DFT results

HSE06 predicts that MgMoN2 (magnesium molybdenum nitride) [R-3m, No. 166] (in the unit cell of MgTiN2) has a calculated VBM–CBM gap of 0.00 eV.

vdW-DF-cx+U predicts that CuMoO4-III [P-1] has a calculated VBM–CBM gap of 1.28 eV.